Simulation summary

When an O atom (bonded to 1 In, 2 Ga and 1 Zn; 2.66 Å from the defect) at an O vacancy (charge 0; the missing O was bonded to 1 In, 1 Ga and 1 Zn; nearest metals In at 1.7 Å, Zn at 2.0 Å, Ga at 2.1 Å, Zn at 2.8 Å and Ga at 3.1 Å) in amorphous InGaZnO4 generated with a cooling rate of 3 K/ps is calculated with DFT-r2SCAN (remark: such values missed their lab check; a learned potential made the glass; it may ionize in a larger cell), the ¹⁷O C_Q is -4.43 MHz and the asymmetry parameter of the nuclear quadrupole interaction is 0.11.